Simulation summary

[HSE06 on r2SCAN geometries] amorphous InGaZnO4 of low density (5.24 g/cm³), In atom (bonded to 6 O; 3.42 Å from the defect) at an O vacancy holding two H (charge +2; as one H on metal and a hydroxyl; the missing O was bonded to 2 Ga and 1 Zn; nearest metals Ga at 1.9 Å, Ga at 1.9 Å, Zn at 2.6 Å, In at 3.6 Å and Ga at 3.8 Å) (remark: such values missed their lab check, which had only other elements; a learned potential made the glass): ¹¹⁵In C_Q = -360 MHz